Calculated properties

## AlAs (space group F-43m), in shear on (111) along [-1-12], other stresses relaxed
r²SCAN results
bond distance r_Al–As (bond with the largest elongation, shear strain 0%): 2.457 Å
bond distance r_Al–As (bond with the largest elongation, shear strain 1.4%): 2.458 Å
bond distance r_Al–As (bond with the largest elongation, shear strain 3.5%): 2.459 Å
bond distance r_Al–As (bond with the largest elongation, shear strain 7%): 2.462 Å
bond distance r_Al–As (bond with the largest elongation, shear strain 10.5%): 2.469 Å
bond distance r_Al–As (bond with the largest elongation, shear strain 14%): 2.479 Å